Calculated properties

crystal	system	method	remark	principal ²⁷Al hyperfine value (smallest in size) [MHz]	principal ²⁷Al hyperfine value (middle in size) [MHz]	principal ²⁷Al hyperfine value (largest in size) [MHz]
wurtzite AlN	Sb-on-N substitution ($\mathrm{Sb_{N}}$), charge +3, spin 3/2, about C3v symmetry, nucleus: Al with 3 N at 1.82 to 1.83 Å and 1 Sb at 2.55 Å, 2.55 Å from the atom with the most spin, mean of 3 alike	DFT-HSE06	the ground state is unsure; the isotropic part lacks core polarization	2.19	-10.3	-10.3